Calculated properties

Sc2GeSe in P4/mmm was studied in TM, where its volume equals 20.2 Å³/atom.

The (100) surface of NiPdCo in C2/m (film thickness 15.9 Å) was studied in r²SCAN+rVV10, where its density of states within about 0.2 eV of the Fermi level equals 0.844 states/eV per atom, its spin polarisation near the Fermi level equals -68.92 % and its largest spin moment on one atom equals 2.144 μB.

GeSiO<sub>4</sub> in P2<sub>1</sub>/c was studied in DFT-PBEsol, where its theoretical smallest direct gap equals 2.849 eV.

A Ba-on-Mg substitution in VMgI<sub>4</sub> in R-3m (1-in-4 replacement) was studied in mBEEF (remark: doubtful: it includes the strain energy of another functional's geometry), where its substitution energy equals -1.40 eV.

Within DFT-PBEsol, the (001) surface of RhAg8 in I4/mmm (4.1 Å film) is found to have a theoretical band gap of 0.00 eV.

Within DFT-r2SCAN, the (001) surface of Y5GeTe4 in I4/m (9.0 Å film) is found to have a surface energy of 0.49 J/m2.

Al<sub>5</sub>Co<sub>2</sub>Ti<sub>4</sub> in P2/m was studied in DFT-r2SCAN, where its density of states within about 0.4 eV of the Fermi level equals 0.530 states/eV per atom, its shear modulus (Hill average) equals 81.68 GPa, its Young's modulus (Hill average) equals 201.8 GPa, its Poisson's ratio (Hill average) equals 0.235, its longitudinal speed of sound in a polycrystal equals 7.321 km/s and its transverse speed of sound in a polycrystal equals 4.307 km/s.

Within MACE-MPA-0+D3(BJ) (machine-learned potential), BeZnTe2 in Pna21 is found to have a shear modulus (Hill average) of 26.06 GPa, a Young's modulus (Hill average) of 67.75 GPa, a Poisson's ratio (Hill average) of 0.300, a longitudinal speed of sound in a polycrystal of 4.104 km/s, a transverse speed of sound in a polycrystal of 2.194 km/s and an elastic Debye temperature of 248.6 K.

B<sub>5</sub>P<sub>2</sub>AsSb<sub>2</sub> in Imm2 was studied in PET-OMAD-S+D3(BJ) (machine-learned potential), where its volume equals 13.9 Å³/atom.

Within DFT-r2SCAN, a Bi-on-Te substitution (site 1 of 2) in Y<sub>4</sub>SiGeTe<sub>2</sub> in P2/m (1-in-8 replacement) is found to have a lattice constant a of 7.347 Å, a lattice constant b of 4.243 Å, a lattice constant c of 7.528 Å, a mean distance from the doped site to its 6 nearest neighbours of 3.145 Å and a change in volume per atom of 0.119 %.

The (101) surface of InCo<sub>2</sub>Nb<sub>2</sub> in P4/mbm (film thickness 5.6 Å) was studied in BLYP, where its density of states within about 0.2 eV of the Fermi level equals 0.901 states/eV per atom.

Within DFT-PBEsol, the (001) surface of CuKS in Pnma (film thickness 6.2 Å) is found to have an ionization energy of 3.27 eV.

Within r²SCAN+D3(BJ)-ATM, a Rh-on-Ti substitution in 211 MAX phase AlTi<sub>2</sub>C (1-in-16 replacement) is found to have a density of states within about 0.4 eV of the Fermi level of 0.444 states/eV per atom.

Within OFR2, Sr<sub>3</sub>GeO in Imma is found to have a mean electron mass of 0.14 m_e.

Al<sub>8</sub>PAs<sub>6</sub>Sb in Pmm2 was studied in DFT-r2SCAN, where its theoretical widest gap near the Fermi level equals 1.336 eV and its theoretical gap between filled and empty levels equals 1.336 eV.

Within DFT-PBEsol, the (010) surface of Sn<sub>4</sub>AgAuNi<sub>2</sub> in C2/m (film thickness 8.2 Å) is found to have a work function of 4.58 eV.